## KScSe2 (11-20) surface [P-3m1], 13.7-Å-thick slab
PET-OMat-S (machine-learned potential) results
surface energy: 0.4 J/m²

## Ti4MoCo3 (1 1 0) surface [P4/mmm], 4.3-Å-thick slab
EAM (force field) results
surface energy: 1.7 J/m²